Calculated properties

Formula & Symmetry & Theory & Result \\
\hline
monoclinic Ce$_{2}$Ti$_{7}$N$_{11}$ & C2/m & GGA-PBE & formation enthalpy -1.53 eV per atom \\
cubic V$_{3}$Co$_{2}$N & P4$_{1}$32 & GGA-PBEsol & V/N 10.5 Å³ per atom \\